{"formula": "BCl2KMgO3Zn", "sg": "R3, No. 146", "xc": "SCAN", "remark": "doubtful: it includes the strain energy of another functional's geometry", "energy of mixing ΔE_mix (reference states: KZn2BO3Cl2 and KMg2BO3Cl2, both in space group R32) [meV per atom]": -1.638}